DFT results

TlPb2PuBr8 (space group P2/m)
functional: r2SCAN+rVV10
plutonium site moment: 4.80 μ_B

cubic B6Co21Sn2 (space group Fm-3m, no. 225)
functional: r²SCAN
tin site moment: -0.04 μ_B
boron site moment: -0.09 μ_B

monoclinic Br8Ca2CeK (space group P2/m, no. 10)
functional: r2SCAN+U
cerium site moment: 1.01 μ_B

rhombohedral Br6InNa2Pu (space group R3, no. 146)
functional: r2SCAN+U
plutonium site moment: 4.82 μ_B

tetragonal FePd6Zn2 (space group P4_2/mnm, no. 136)
functional: r²SCAN
iron site moment: 3.48 μ_B

monoclinic Cl4EuNa (space group P2/c, no. 13)
functional: r2SCAN+rVV10
europium site moment: 6.13 μ_B

tetragonal Eu2MgO6W (space group I4/m, no. 87)
functional: r²SCAN
europium site moment: 6.65 μ_B
tungsten site moment: 0.16 μ_B

cubic EuH6NaRh (space group F-43m, no. 216)
functional: r²SCAN
europium site moment: 6.72 μ_B

rhombohedral Ce3Rb3Se8Tl (space group R-3m, no. 166)
functional: r2SCAN+rVV10
cerium site moment: 0.64 μ_B

VSb3Se8 (space group R-3m)
functional: r2SCAN+rVV10
vanadium site moment: 1.73 μ_B

cubic Ba2PtCmO6 (space group Fm-3m, no. 225)
functional: r²SCAN
platinum site moment: -0.15 μ_B
magnetic moment per Cm site: 5.92 μ_B
oxygen site moment: -0.05 μ_B

trigonal MnSTe (space group P3m1, no. 156)
functional: r2SCAN+rVV10
manganese site moment: 3.37 μ_B
tellurium site moment: -0.26 μ_B
sulfur site moment: -0.09 μ_B

orthorhombic La2Ni9Si (space group Cmmm, no. 65)
functional: r²SCAN
lanthanum site moment: -0.03 μ_B

monoclinic Ce2Se6Tl3V (space group C2/m, no. 12)
functional: r2SCAN+rVV10
vanadium site moment: 2.24 μ_B

hexagonal CoCu2Ni6 (space group P-6m2, no. 187)
functional: r²SCAN
cobalt site moment: 2.03 μ_B

rhombohedral Co2Fe6NiY3 (space group R-3m, no. 166)
functional: r²SCAN
iron site moment: 2.79 μ_B
cobalt site moment: 1.89 μ_B
nickel site moment: 0.71 μ_B

NaNiNpS3 (space group Cmcm)
functional: r²SCAN
nickel site moment: -0.99 μ_B
neptunium site moment: 3.15 μ_B

tetragonal C2Si2U3 (space group I4/mmm, no. 139)
functional: r²SCAN
carbon site moment: -0.08 μ_B

EuCO3 (space group Pnma)
functional: r²SCAN
europium site moment: 6.79 μ_B

monoclinic Cs2Li2S4U (space group C2/m, no. 12)
functional: r2SCAN+rVV10
uranium site moment: 1.91 μ_B

trigonal Cl6PaPb (space group P-31c, no. 163)
functional: r2SCAN+rVV10
protactinium site moment: 0.93 μ_B

CoNi2Pd (space group P4/mmm)
functional: r²SCAN
cobalt site moment: 2.08 μ_B
nickel site moment: 0.83 μ_B
palladium site moment: 0.19 μ_B

monoclinic Cs5O6U (space group C2/m, no. 12)
functional: r²SCAN
uranium site moment: 0.05 μ_B

orthorhombic LiVO(PO4)·2H2O (space group Cmce, no. 64)
functional: r2SCAN+U
vanadium site moment: 0.71 μ_B

tetragonal FeRuTiV (space group P4mm, no. 99)
functional: r²SCAN
titanium site moment: -0.34 μ_B
vanadium site moment: -0.66 μ_B
iron site moment: 1.98 μ_B
ruthenium site moment: 0.16 μ_B

cubic CrEu2O6Sn (space group Fm-3m, no. 225)
functional: r2SCAN+U
europium site moment: 6.51 μ_B
chromium site moment: 2.33 μ_B

tetragonal CoFeTi4 (space group P4/mmm, no. 123)
functional: r²SCAN
iron site moment: 1.17 μ_B
cobalt site moment: 1.26 μ_B

cubic Ba4O12Pu3Sr (space group Im-3m, no. 229)
functional: r²SCAN
plutonium site moment: 2.91 μ_B

monoclinic Cr3SSe3 (space group Cm, no. 8)
functional: r²SCAN
sulfur site moment: -0.11 μ_B

orthorhombic ClCuLaNb2O7 (space group Pbam, no. 55)
functional: r2SCAN+U
copper site moment: 0.66 μ_B
chlorine site moment: 0.16 μ_B

AcMo(PO4)2 (space group P-3)
functional: r2SCAN+U
molybdenum site moment: 1.78 μ_B

Pt3CrO8 (space group P63mc)
functional: r²SCAN
platinum site moment: -0.04 μ_B
chromium site moment: 2.02 μ_B